As2Te2W (space group P3m1) by r²SCAN+rVV10 -> ΔEf -0.04 eV atom⁻¹
HfN2Ra (space group Pna2_1), neutral Va_N center by r2SCAN (remark: unsure) -> total magnetic moment change ΔM upon vacancy formation 0.00 Bohr magnetons
Ba2InScSe4Te (space group Cmc2_1) by HSE06 -> computed Eg (direct) 1.40 eV, computed electronic band gap Eg with SOC included 1.29 eV
O16SiV3Y4 (space group P-4m2) by r²SCAN+U -> density 4.17 g cm⁻³, decomposition energy ΔEd (compound minus competing phases) 49 meV/atom
Mg2HfTe4 (space group Cmmm) by r²SCAN+rVV10 -> ΔEf -0.95 eV atom⁻¹
Au4N2Ti3 (space group P-3m1) by r2SCAN -> density 12.62 g cm⁻³, cohesive energy (E_coh) 5.14 eV atom⁻¹, DOS at the Fermi level 0.50 per eV per atom
C2Mo3 (space group R-3c), neutral Va_Mo center by r²SCAN with the RPA's correction -> formation energy of a neutral vacancy of the least electronegative element, including the random phase approximation correction 2.34 eV
N3Rh2Ti2V2 (space group P-3m1) by OFR2 -> magnetic moment 0.00 μB per atom
(021) BMoRe2 surface (space group Cmcm) by PBEsol -> surface energy 3.72 J m⁻²
Cr3O6Sb (space group P2/c) by r²SCAN+U -> B0 145 GPa
LiMg2InO4 (space group Cmmm) by r²SCAN+rVV10 -> B0 140 GPa
Ge2W (space group C2/m) by r2SCAN -> density 10.73 g cm⁻³, cohesive energy (E_coh) 5.00 eV atom⁻¹, DOS at the Fermi level 0.42 per eV per atom; vs observed: Ge2W (MoSi2 type, I4/mmm): density 12.1 g/cm³ (X-ray density, Ge-rich limit of homogeneity range, X-ray powder diffraction)